Simulation summary

MnI2 (P-3m1) / DFT-LDA / Mn spin moment 4.22 Bohr magnetons [measured: ordered moment 4.6 μB (hexagonal, for Mn, neutron diffraction)]